| Compound | Case | Functional | Remark | Result |
|---|---|---|---|---|
| V_O with added H near the a-La<sub>2</sub>O<sub>3</sub>/a-SiO<sub>2</sub> interface | 0.5 Å into the amorphous La2O3 from interface 1 | TASK | one site in one model; a metastable level in HSE06; includes a wider rearrangement of the stack; the same calculation in HSE06 missed its lab check | thermodynamic transition level ε(0/-1) relative to the valence band maximum of amorphous La<sub>2</sub>O<sub>3</sub> 2.75 eV |
| an O vacancy near the interface of amorphous La2O3 on amorphous HfO2 | 0.4 Å into the amorphous La2O3 from interface 2, at a site bonded to 1 Hf + 3 La | r²SCAN | one site in one model; the defect moves or rebonds away from this site; a lower structure may be missing; the same calculation in HSE06 missed its lab check | thermodynamic transition level ε(+2/+1) relative to the valence band maximum of amorphous La<sub>2</sub>O<sub>3</sub> 2.56 eV |